{"formula": "BiHg₄Ba₄K₄Sb₃", "sg": "P4̄3m", "xc": "LDA", "remark": "doubtful: it includes the strain energy of another functional's geometry", "KBaHgBi–KBaHgSb mixing energy (F4̄3m endmembers as reference) [meV per atom]": 0.081}